| Compound | Theory | Remark | Result |
|---|---|---|---|
| gas-phase reaction cyclo[C(C(CH2)(CH3))CHCHC(CH3)CHCH] → cyclo[C(C(CH2)(CH3))CHCHC(CH2)CHCH] + H | PBE0-D3(BJ) | not checked against measurements | reaction enthalpy at 298 K 355.3 kJ/mol; reaction entropy at 298 K and 1 bar 102 J/(mol K) |
| protolysis reaction WCl6(g) + HN(CH3)2(g) → W(N(CH3)2)Cl5(g) + HCl(g) | ωB97M-V//ωB97X-D3(BJ) | - | Eckart tunneling factor at the highest transition state (100 °C) 1; Eckart tunneling factor at the highest transition state (200 °C) 1; Eckart tunneling factor at the highest transition state (300 °C) 1; Eckart tunneling factor at the highest transition state (400 °C) 1 |